Computed values

r2SCAN predicts that LaV2Si2C (space group P4/mmm) has a density of states within about 0.2 eV of the Fermi level of 0.581 states/eV per atom.